Calculated properties

Formula  Space group  Method  Calculated direct band gap [eV]
ScGaO3  C2/m  PBE  3.315